Relaxed structures from a DFT study of an In vacancy near the interface of Al2O3 on In-terminated InP(001)

They can include metastable forms and reference structures, such as a clean host or a free molecule. Learned potentials proposed many of the starting structures, and made any amorphous part.

A periodic cell (Al58H2In55O98P48, net moment 1 μB), relaxed in r2SCAN:
261
Lattice="11.8136 0 0 0 11.8136 0 0.3338 0.4991 31.6408" pbc="T T T"
In 6.435 5.691 0.01
In 0.497 0.116 0.079
O 7.872 10.813 0.116
In 8.964 3.021 0.163
In 2.738 3.28 0.24
In 11.479 6.261 0.174
In 6.041 11.807 0.44
In 8.897 9.19 0.922
In 2.912 9.048 1.002
P 4.497 4.723 1.567
P 7.389 1.732 1.722
P 10.265 4.611 1.72
P 1.52 1.684 1.841
P 7.289 7.448 1.792
P 1.331 7.373 1.863
P 10.623 10.739 1.873
P 4.526 10.591 2.066
In 8.936 0.247 3.234
In 5.864 3.231 3.166
In 11.787 3.151 3.223
In 3.03 6.024 3.249
In 8.813 6.044 3.285
In 11.823 9.066 3.343
In 2.936 0.281 3.414
In 5.942 8.933 3.409
P 1.517 4.568 4.734
P 7.475 10.503 4.734
P 4.502 1.733 4.775
P 10.328 1.724 4.786
P 7.346 4.587 4.776
P 4.4 7.508 4.834
P 10.326 7.532 4.754
P 1.504 10.519 4.833
In 5.967 0.178 6.203
In 11.839 6.062 6.212
In 11.781 0.195 6.258
In 2.967 3.124 6.28
In 8.834 3.141 6.277
In 5.91 6.039 6.31
In 2.964 9.039 6.289
In 8.877 8.999 6.276
P 10.342 4.61 7.727
P 1.478 7.545 7.721
P 4.479 10.523 7.701
P 7.388 1.638 7.76
P 1.464 1.659 7.752
P 4.461 4.539 7.808
P 7.409 7.509 7.786
P 10.299 10.527 7.754
In 2.963 0.152 9.173
In 11.771 3.126 9.242
In 2.959 6.062 9.187
In 5.927 9.043 9.202
In 11.782 9.014 9.173
In 8.823 0.169 9.288
In 5.943 3.065 9.327
In 8.868 5.99 9.301
P 1.45 10.51 10.623
P 1.463 4.636 10.669
P 4.475 7.512 10.65
P 10.336 7.561 10.691
P 4.459 1.497 10.782
P 10.293 1.665 10.758
P 7.238 10.575 10.782
P 7.469 4.443 10.873
In 2.954 9.022 12.018
P 5.834 12 12.036
In 2.965 3.152 12.081
In 8.885 9.113 12.109
In 11.837 11.997 12.145
In 6.023 6.118 12.153
In 11.826 6.111 12.17
In 8.825 2.862 12.564
P 4.519 10.649 13.243
P 1.442 1.794 13.585
P 4.45 4.659 13.559
P 7.485 7.615 13.645
P 1.485 7.669 13.62
P 10.273 10.622 13.631
P 10.377 4.639 13.681
In 3.068 0.298 14.789
In 8.835 0.689 14.764
In 6.036 9.328 14.873
In 2.995 6.182 15.042
In 11.746 9.113 15.109
In 11.848 3.246 15.225
In 8.984 6.153 15.167
In 5.782 3.41 15.272
P 4.646 7.698 16.342
P 1.465 10.797 16.309
P 7.336 10.989 16.312
P 4.649 1.485 16.405
P 10.397 1.664 16.635
P 1.592 4.756 16.606
P 7.479 4.639 16.671
P 10.482 7.547 16.748
In 2.983 9.163 17.412
In 8.805 9.283 17.44
In 3.044 2.961 17.646
In 6.309 6.535 17.923
In 0.331 0.449 18.144
In 8.893 3.001 18.182
O 1.51 7.992 18.336
In 6.079 0.372 18.436
In 0.472 6.214 18.469
O 7.295 8.225 18.505
O 1.512 2.046 18.761
O 7.79 1.431 19.14
O 4.455 3.337 19.119
H 9.599 4.118 19.298
O 2.687 10.184 19.282
O 8.621 10.308 19.314
O 3.359 6.003 19.642
O 4.32 0.71 19.716
Al 1.324 9.041 19.723
O 5.645 10.294 19.78
O 0.685 4.608 19.895
O 6.057 5.878 19.922
Al 7.153 9.339 19.885
Al 4.595 4.848 19.961
O 11.427 9.366 19.976
O 11.535 11.814 20.081
Al 1.102 2.93 20.221
Al 10.098 10.682 20.298
Al 3.978 10.877 20.299
O 11.703 6.951 20.602
Al 4.371 2.251 20.717
Al 7.946 1.431 20.95
O 11.39 2.484 20.995
O 6.234 2.187 21.109
Al 3.06 6.814 21.122
O 2.249 8.34 21.075
O 2.584 2.94 21.2
O 9.512 0.465 21.325
O 7.143 8.253 21.338
Al 0.412 5.503 21.383
Al 6.177 6.737 21.512
Al 10.948 8.353 21.472
O 4.738 4.036 21.551
O 9.539 9.555 21.563
O 8.51 3.071 21.692
Al 11.354 0.812 21.788
O 3.168 10.655 21.966
Al 10.236 3.268 22.129
Al 6.67 3.685 22.111
O 2.083 5.654 22.113
O 4.514 6.916 22.117
O 7.278 11.96 22.122
O 4.25 1.178 22.314
O 10.892 4.9 22.392
O 1.221 0.912 22.533
O 6.889 5.454 22.526
Al 3.037 4.08 22.567
O 9.843 7.402 22.614
Al 2.14 9.26 22.609
Al 8.447 8.58 22.651
O 0.318 9.062 22.659
Al 5.923 1.073 22.794
Al 8.926 11.528 22.998
Al 2.834 12.138 22.978
O 10.821 11.469 23.199
O 10.944 2.3 23.439
O 6.457 2.681 23.558
Al 10.201 6.034 23.639
O 1.58 3.723 23.744
O 2.858 8.101 23.771
O 8.519 9.987 23.838
O 4.121 4.74 23.852
Al 1.004 2.036 23.951
Al 3.789 6.559 23.961
O 7.579 7.713 23.991
Al 11.744 10.222 23.968
O 8.776 1.121 24.146
Al 7.171 6.027 24.232
O 1.761 10.332 24.222
O 8.884 5.198 24.432
O 2.759 1.224 24.53
O 6.1 0.434 24.569
O 11.68 6.36 24.586
Al 7.271 1.744 24.792
O 5.29 6.851 24.84
Al 1.142 5.098 24.858
Al 10.243 1.64 25.093
Al 2.374 8.97 25.24
Al 8.146 8.959 25.27
O 12.031 1.419 25.406
Al 4.996 4.528 25.374
O 6.733 4.76 25.4
O 2.58 5.947 25.371
O 10.964 9.563 25.401
O 6.335 9.568 25.569
O 9.411 7.586 25.741
Al 8.464 4.133 25.888
Al 11.334 7.763 25.867
O 10.163 3.32 25.969
Al 5.384 8.166 26.042
Al 6.047 11.244 26.042
Al 3.657 1.379 26.056
O 4.579 2.944 26.119
O 7.77 2.501 26.242
O 1.008 4.271 26.44
O 1.217 8.313 26.372
O 3.705 8.742 26.354
O 9.694 0.466 26.483
O 4.531 11.795 26.733
O 8.561 9.721 26.884
Al 10.237 10.517 26.879
Al 0.723 0.966 26.994
O 4.474 5.309 26.993
Al 2.593 5.076 27.134
Al 11.379 3.585 27.236
O 11.07 6.533 27.193
Al 9.304 6.641 27.227
O 6.539 7.45 27.235
O 12.036 11.164 27.237
O 2.363 1.429 27.305
O 8.619 5.045 27.432
O 6.902 12.081 27.398
Al 8.39 1.284 27.586
Al 2.576 8.077 27.741
Al 4.792 3.627 27.884
O 11.511 1.987 28.041
O 1.904 6.415 28.097
Al 7.639 8.857 28.244
Al 5.534 6.315 28.254
O 3.051 3.783 28.363
O 10.79 9.415 28.417
O 4.135 7.531 28.533
Al 5.361 12.144 28.531
O 4.864 2.055 28.614
O 6.139 4.614 28.631
Al 12.065 6.129 28.556
O 6.065 9.676 28.62
O 8.822 7.468 28.651
O 8.551 2.673 28.752
O 11.652 4.424 28.817
O 1.984 9.512 28.849
Al 0.391 10.354 28.77
Al 3.044 1.911 28.94
Al 7.868 4.25 28.906
O 9.191 12.117 29.035
O 3.663 11.931 29.338
Al 10.641 1.215 29.415
Al 5.154 8.54 29.569
Al 9.991 8.389 29.677
O 11.465 7.108 29.811
O 8.458 9.537 29.755
O 6.101 7.075 29.927
O 11.777 11.7 29.897
Al 3.005 10.487 29.975
Al 8.027 11.201 29.999
O 6.425 12.014 30.02
O 1.72 2.147 30.145
Al 0.543 3.484 30.177
O 8.103 4.814 30.621
O 10.889 2.472 30.727
O 4.153 9.354 30.718
H 4.258 2.972 30.88
O 1.255 4.726 31.208
O 10.329 8.402 31.438
O 2.092 10.813 31.435

A periodic cell (Al58H2In55O98P48, charge -1), relaxed in r2SCAN:
261
Lattice="11.8136 0 0 0 11.8136 0 0.3338 0.4991 31.6408" pbc="T T T"
In 6.468 5.75 0.013
In 0.531 0.165 0.08
O 7.925 10.88 0.106
In 9.014 3.094 0.163
In 2.781 3.358 0.239
In 11.512 6.353 0.178
In 6.107 0.077 0.445
In 8.968 9.282 0.936
In 2.973 9.134 1.028
P 4.548 4.803 1.58
P 7.453 1.823 1.738
P 10.32 4.695 1.724
P 1.578 1.758 1.837
P 7.352 7.535 1.781
P 1.384 7.457 1.875
P 10.685 10.832 1.892
P 4.589 10.69 2.074
In 0.068 3.258 3.224
In 5.945 3.345 3.19
In 9.025 0.37 3.259
In 3.109 6.133 3.266
In 8.891 6.162 3.292
In 3.013 0.399 3.429
In 6.029 9.042 3.409
In 0.093 9.173 3.367
P 1.598 4.682 4.743
P 7.561 10.627 4.727
P 10.447 1.834 4.805
P 4.581 1.856 4.787
P 7.419 4.733 4.797
P 4.475 7.641 4.836
P 10.404 7.651 4.772
P 1.595 10.629 4.85
In 6.044 0.287 6.204
In 0.144 6.21 6.232
In 0.106 0.326 6.309
In 3.076 3.278 6.306
In 8.957 3.295 6.257
In 6.001 6.219 6.343
In 3.059 9.167 6.334
In 8.991 9.173 6.288
P 7.496 1.776 7.69
P 10.462 4.756 7.718
P 4.573 10.661 7.736
P 1.656 1.76 7.796
P 4.516 4.755 7.826
P 1.579 7.682 7.769
P 7.466 7.77 7.796
P 10.457 10.636 7.792
In 8.955 0.345 9.212
In 6.061 3.244 9.208
In 0.144 3.28 9.202
In 9.003 6.265 9.195
In 3.099 0.23 9.322
In 3.107 6.324 9.329
In 0.195 9.214 9.303
In 5.944 9.207 9.339
P 10.483 1.77 10.644
P 7.507 4.772 10.627
P 1.618 4.745 10.684
P 10.443 7.734 10.697
P 4.761 1.665 10.794
P 7.376 10.86 10.813
P 4.474 7.839 10.892
P 1.731 10.556 10.853
P 6.03 0.321 12.149
In 11.938 0.261 12.139
In 8.974 3.258 12.053
In 6.032 6.233 12.141
In 3.072 3.216 12.165
In 0.131 6.234 12.196
In 8.904 9.158 12.205
In 3.374 9.497 12.863
P 7.384 1.683 13.338
P 1.487 1.853 13.589
P 4.532 4.709 13.592
P 10.428 4.672 13.599
P 10.415 10.588 13.628
P 7.568 7.57 13.671
P 1.595 7.71 13.692
In 5.739 9.142 14.592
In 2.954 11.813 14.56
In 5.861 3.064 15.014
In 8.822 12.028 15.009
In 2.99 6.106 15.096
In 11.812 3.2 15.165
In 8.964 6.031 15.171
In 11.763 8.992 15.174
P 4.526 1.291 16.284
P 7.129 10.65 16.3
P 1.389 10.749 16.348
P 4.622 7.582 16.407
P 10.322 1.62 16.573
P 7.38 4.493 16.565
P 1.566 4.635 16.601
P 10.45 7.412 16.763
In 2.954 9.104 17.397
In 8.705 9.077 17.437
In 3.013 2.782 17.582
In 6.264 6.376 17.905
In 0.255 0.38 18.116
In 8.771 2.932 18.115
O 1.477 7.915 18.326
In 5.994 12.084 18.336
In 0.471 6.121 18.435
O 7.268 8.031 18.579
O 1.443 1.966 18.75
O 7.699 1.338 19.098
O 4.376 3.243 19.099
H 9.536 3.973 19.267
O 2.644 10.106 19.282
O 8.563 10.192 19.289
O 3.292 5.924 19.643
O 4.287 0.624 19.711
Al 1.28 8.966 19.704
O 5.587 10.179 19.775
O 0.629 4.54 19.893
Al 4.52 4.756 19.937
O 6.002 5.754 19.927
Al 7.094 9.232 19.876
O 11.387 9.299 19.973
O 11.462 11.741 20.055
Al 1.057 2.864 20.203
Al 10.034 10.593 20.264
Al 3.942 10.791 20.287
O 11.672 6.896 20.614
Al 4.322 2.171 20.695
Al 7.882 1.363 20.91
O 11.35 2.412 20.999
O 6.185 2.136 21.098
Al 3.011 6.752 21.112
O 2.204 8.279 21.073
O 2.529 2.873 21.197
O 9.449 0.401 21.3
Al 0.372 5.442 21.374
O 7.093 8.176 21.357
O 4.677 3.969 21.541
Al 6.127 6.657 21.487
Al 10.912 8.294 21.469
O 9.496 9.488 21.554
Al 11.311 0.726 21.734
O 8.463 3.009 21.671
O 3.126 10.601 21.961
Al 10.189 3.206 22.116
Al 6.63 3.633 22.086
O 2.04 5.596 22.116
O 4.468 6.86 22.108
O 7.228 11.919 22.127
O 4.206 1.127 22.313
O 10.849 4.841 22.381
O 1.167 0.853 22.529
O 6.848 5.399 22.526
Al 3.005 4.021 22.555
O 9.804 7.35 22.623
Al 8.404 8.526 22.648
Al 2.099 9.21 22.594
O 0.277 9.018 22.661
Al 5.879 1.038 22.79
Al 8.879 11.494 22.983
Al 2.788 12.086 22.973
O 10.776 11.43 23.174
O 10.896 2.296 23.464
O 6.419 2.648 23.547
Al 10.178 5.977 23.627
O 1.55 3.676 23.747
O 4.085 4.702 23.845
O 2.822 8.062 23.767
O 8.485 9.948 23.827
Al 0.943 1.998 23.926
Al 3.756 6.52 23.934
O 7.546 7.675 24.012
Al 11.707 10.193 23.952
O 8.745 1.081 24.146
Al 7.149 5.985 24.221
O 1.725 10.296 24.214
O 8.855 5.164 24.436
O 2.728 1.178 24.526
O 6.067 0.414 24.578
O 11.648 6.316 24.587
Al 7.244 1.721 24.778
Al 1.117 5.057 24.848
O 5.246 6.812 24.836
Al 10.208 1.627 25.095
Al 2.341 8.938 25.231
Al 8.12 8.936 25.268
O 11.997 1.392 25.4
Al 4.96 4.526 25.371
O 6.701 4.739 25.408
O 2.552 5.911 25.368
O 10.938 9.547 25.399
O 6.306 9.55 25.57
O 9.387 7.574 25.752
Al 8.433 4.117 25.898
Al 11.303 7.737 25.858
Al 3.636 1.361 26.04
O 10.132 3.304 25.994
Al 5.356 8.14 26.022
O 4.545 2.938 26.123
Al 6.029 11.227 26.052
O 7.747 2.479 26.23
O 3.675 8.716 26.35
O 0.982 4.252 26.442
O 1.187 8.291 26.372
O 9.672 0.454 26.488
O 4.518 11.791 26.744
O 8.536 9.715 26.879
Al 10.219 10.507 26.87
Al 0.705 0.955 26.983
O 4.447 5.305 27.003
Al 2.563 5.064 27.129
Al 11.359 3.574 27.244
O 11.041 6.52 27.201
Al 9.275 6.638 27.239
O 6.503 7.446 27.238
O 12.02 11.155 27.235
O 2.345 1.415 27.297
O 8.583 5.046 27.437
O 6.891 12.067 27.411
Al 8.373 1.284 27.587
Al 2.551 8.067 27.742
Al 4.768 3.625 27.886
O 11.505 1.977 28.044
O 1.879 6.405 28.101
Al 7.61 8.866 28.242
Al 5.503 6.316 28.262
O 3.023 3.77 28.36
O 10.767 9.423 28.416
Al 5.352 12.139 28.537
O 4.85 2.053 28.623
O 6.107 4.619 28.649
Al 12.039 6.125 28.562
O 4.105 7.53 28.553
O 6.035 9.688 28.614
O 8.796 7.479 28.658
O 8.502 2.677 28.751
O 11.643 4.418 28.823
Al 0.371 10.356 28.773
Al 3.03 1.899 28.925
Al 7.838 4.258 28.915
O 1.961 9.506 28.862
O 9.195 12.135 29.04
O 3.651 11.926 29.334
Al 10.653 1.215 29.429
Al 5.134 8.55 29.568
Al 9.968 8.411 29.676
O 11.42 7.097 29.817
O 8.43 9.551 29.754
O 6.092 7.095 29.928
O 11.785 11.703 29.909
Al 2.987 10.488 29.98
Al 8.03 11.222 29.998
O 6.423 12.024 30.033
O 1.728 2.147 30.152
Al 0.569 3.501 30.179
O 8.114 4.849 30.616
O 10.907 2.491 30.731
O 4.145 9.367 30.725
H 4.298 3.081 30.858
O 1.285 4.754 31.192
O 10.387 8.507 31.419
O 2.111 10.849 31.453

A periodic cell (Al58H2In55O98P48, charge -1, net moment 2 μB), relaxed in r2SCAN:
261
Lattice="11.8136 0 0 0 11.8136 0 0.3338 0.4991 31.6408" pbc="T T T"
In 6.448 5.72 0.008
In 0.507 0.14 0.079
In 8.982 3.055 0.149
O 7.885 10.847 0.109
In 2.756 3.313 0.233
In 11.493 6.302 0.17
In 6.059 0.04 0.431
In 8.92 9.233 0.919
In 2.934 9.089 1.009
P 4.514 4.762 1.556
P 7.407 1.781 1.707
P 10.28 4.65 1.704
P 1.539 1.72 1.831
P 7.307 7.492 1.776
P 1.349 7.412 1.851
P 10.641 10.786 1.867
P 4.546 10.643 2.053
In 8.961 0.311 3.221
In 11.816 3.202 3.206
In 5.89 3.281 3.159
In 3.057 6.076 3.236
In 8.839 6.098 3.27
In 0.04 9.116 3.332
In 2.966 0.336 3.409
In 5.972 8.993 3.392
P 1.542 4.622 4.706
P 10.352 7.59 4.731
P 7.497 10.578 4.702
P 4.537 1.785 4.76
P 10.363 1.78 4.768
P 7.373 4.647 4.758
P 4.415 7.582 4.804
P 1.539 10.565 4.815
In 5.994 0.231 6.208
In 11.83 0.255 6.237
In 0.067 6.129 6.189
In 8.918 9.097 6.236
In 3.003 3.189 6.253
In 8.875 3.209 6.259
In 5.936 6.124 6.272
In 2.997 9.103 6.301
P 1.528 1.706 7.714
P 7.433 1.703 7.726
P 4.47 4.644 7.748
P 10.392 4.681 7.692
P 1.504 7.604 7.713
P 7.42 7.638 7.708
P 4.502 10.59 7.708
P 10.364 10.581 7.723
In 3.006 0.22 9.221
In 8.891 0.246 9.249
In 5.971 3.166 9.245
In 11.848 3.183 9.191
In 2.995 6.142 9.202
In 8.912 6.157 9.181
In 5.937 9.106 9.229
In 11.847 9.098 9.194
P 4.457 1.712 10.685
P 10.39 1.725 10.682
P 1.5 4.682 10.655
P 7.465 4.677 10.658
P 4.466 7.601 10.669
P 10.383 7.619 10.669
P 1.505 10.558 10.662
P 7.424 10.554 10.693
In 2.987 3.208 12.137
In 5.985 6.148 12.145
In 11.855 0.226 12.165
In 8.878 3.166 12.202
In 11.858 6.149 12.186
In 3.025 9.124 12.166
In 8.898 9.088 12.17
P 4.651 10.73 13.192
P 7.31 1.61 13.364
P 1.506 1.766 13.608
P 10.398 4.65 13.647
P 4.495 4.654 13.597
P 1.52 7.648 13.634
P 10.342 10.569 13.641
P 7.478 7.59 13.665
In 5.929 9.287 14.836
In 3.151 12.004 14.777
In 8.826 0.378 14.974
In 6.021 3.092 14.968
In 3.019 6.13 15.05
In 11.778 9.052 15.128
In 11.839 3.184 15.181
In 8.943 6.074 15.184
P 1.463 10.77 16.312
P 4.641 1.469 16.41
P 4.629 7.642 16.381
P 7.266 10.78 16.43
P 10.377 1.635 16.63
P 7.403 4.557 16.615
P 1.572 4.701 16.583
P 10.486 7.464 16.739
In 2.97 9.129 17.422
In 8.788 9.133 17.499
In 3.044 2.914 17.616
In 6.304 6.443 17.917
In 0.326 0.426 18.128
In 8.827 2.989 18.139
O 1.492 7.95 18.346
In 6.029 0.352 18.401
In 0.464 6.164 18.431
O 7.292 8.101 18.587
O 1.496 2.022 18.761
O 7.754 1.401 19.131
O 4.414 3.301 19.139
H 9.587 4.038 19.291
O 2.652 10.15 19.295
O 8.595 10.235 19.343
O 4.304 0.667 19.747
O 3.336 5.975 19.654
Al 1.296 8.999 19.726
O 5.6 10.219 19.805
O 0.664 4.589 19.895
O 6.035 5.823 19.941
Al 7.112 9.287 19.898
Al 4.565 4.812 19.969
O 11.401 9.338 19.985
O 11.51 11.783 20.067
Al 1.088 2.911 20.213
Al 10.072 10.648 20.296
Al 3.956 10.831 20.304
O 11.695 6.941 20.623
Al 4.344 2.22 20.719
Al 7.924 1.411 20.934
O 11.382 2.458 21.003
O 6.213 2.17 21.118
Al 3.042 6.793 21.126
O 2.232 8.319 21.087
O 2.557 2.918 21.212
O 9.494 0.447 21.32
Al 0.399 5.486 21.379
O 7.124 8.226 21.373
Al 6.157 6.707 21.51
Al 10.932 8.334 21.486
O 4.713 4.013 21.567
O 9.536 9.548 21.599
O 8.492 3.052 21.692
Al 11.344 0.776 21.757
O 3.149 10.638 21.98
Al 10.22 3.245 22.123
Al 6.653 3.67 22.107
O 2.066 5.635 22.125
O 4.495 6.897 22.126
O 7.265 11.95 22.13
O 4.231 1.173 22.334
O 10.877 4.88 22.388
O 1.199 0.891 22.537
O 6.873 5.437 22.538
Al 3.025 4.06 22.57
O 9.822 7.384 22.627
Al 2.124 9.245 22.612
Al 8.429 8.567 22.666
O 0.304 9.05 22.672
Al 5.909 1.069 22.79
Al 8.912 11.515 22.992
Al 2.817 12.126 22.982
O 10.808 11.467 23.2
O 10.926 2.314 23.459
O 6.445 2.677 23.563
Al 10.194 6.01 23.633
O 1.569 3.709 23.755
O 2.844 8.092 23.78
Al 0.974 2.028 23.941
O 4.103 4.731 23.862
O 8.5 9.982 23.851
Al 3.776 6.549 23.954
O 7.566 7.704 24.017
Al 11.73 10.219 23.968
O 8.766 1.108 24.15
Al 7.166 6.016 24.235
O 1.744 10.323 24.234
O 8.875 5.191 24.442
O 2.741 1.21 24.537
O 6.088 0.432 24.575
O 11.665 6.347 24.59
Al 7.264 1.737 24.787
O 5.269 6.84 24.847
Al 1.131 5.087 24.857
Al 10.23 1.639 25.093
Al 2.357 8.962 25.244
Al 8.132 8.957 25.28
O 12.017 1.415 25.409
Al 4.984 4.533 25.377
O 6.722 4.76 25.413
O 2.564 5.94 25.378
O 10.952 9.562 25.406
O 6.319 9.567 25.578
O 9.401 7.591 25.758
Al 8.452 4.13 25.895
Al 11.318 7.756 25.866
O 10.148 3.316 25.986
Al 5.37 8.161 26.038
Al 6.039 11.244 26.045
Al 3.647 1.378 26.05
O 4.566 2.947 26.125
O 7.76 2.497 26.241
O 0.996 4.269 26.445
O 1.201 8.307 26.38
O 3.69 8.738 26.361
O 9.686 0.466 26.489
O 4.526 11.8 26.739
O 8.548 9.726 26.891
Al 10.228 10.518 26.877
Al 0.718 0.965 26.99
O 4.462 5.312 27.001
Al 2.58 5.077 27.132
Al 11.371 3.583 27.24
O 11.057 6.528 27.197
Al 9.292 6.643 27.237
O 6.522 7.455 27.241
O 12.03 11.164 27.237
O 2.356 1.428 27.305
O 8.603 5.05 27.438
O 6.897 12.08 27.403
Al 8.382 1.289 27.587
Al 2.563 8.075 27.745
Al 4.78 3.631 27.887
O 11.51 1.986 28.045
O 1.893 6.413 28.105
Al 7.625 8.864 28.248
Al 5.52 6.32 28.258
O 3.038 3.783 28.365
O 10.779 9.423 28.417
O 4.12 7.533 28.544
Al 5.355 12.148 28.529
O 4.858 2.06 28.62
O 6.123 4.62 28.642
Al 12.053 6.128 28.558
O 6.052 9.685 28.621
O 8.81 7.476 28.658
O 8.526 2.678 28.757
O 11.644 4.424 28.821
Al 0.382 10.357 28.77
Al 3.039 1.911 28.936
Al 7.852 4.258 28.908
O 1.973 9.512 28.856
O 9.192 12.129 29.038
O 3.658 11.934 29.336
Al 10.647 1.215 29.42
Al 5.144 8.548 29.568
Al 9.981 8.402 29.677
O 11.445 7.108 29.809
O 8.446 9.547 29.758
O 6.098 7.089 29.925
O 11.779 11.703 29.901
Al 2.996 10.493 29.975
Al 8.025 11.214 29.996
O 6.422 12.024 30.018
O 1.722 2.149 30.147
Al 0.553 3.492 30.176
O 8.107 4.839 30.613
O 10.897 2.481 30.726
O 4.148 9.364 30.718
H 4.273 3.004 30.872
O 1.269 4.74 31.195
O 10.355 8.451 31.429
O 2.097 10.833 31.439
